Simulation summary

formula & symmetry & system & functional & remark & formation energy [eV] \\
\hline
Ag2SnSe3 & Fdd2 & neutral Se vacancy (site 1 of 3), 24-atom cell, from the pure elements & HSE06 & doubtful: it includes the strain energy of another functional's geometry & 1.84 \\